Simulation summary

We ran transition-state theory on rev-vdW-DF2//r2SCAN+rVV10 (no better than guessing on published processes) on the initial uptake of bis(cyclopentadienyl)dihydridomolybdenum after the inhibitor acetylacetone (enol) (100 Pa; a full layer wherever it stays) on bare Mo(110) versus amorphous Si3N4 with 4.3 NH2 and 4.3 NH per nm² (precursor at 10 Pa) (remark: this method missed its lab check on sticking probabilities; first steps on ideal surfaces, not a film's selectivity; one patch of a glass that a learned potential made; the slab has a lower form; this approach missed its lab check on selectivity; uptake on Mo(110) may be too high) and found that its log10 of the uptake rate on Mo(110) over that on Si3N4 (150 °C) is -20.8, its log10 of the uptake rate on Mo(110) over that on Si3N4 (250 °C) is -16.8 and its log10 of the uptake rate on Mo(110) over that on Si3N4 (350 °C) is -14.0.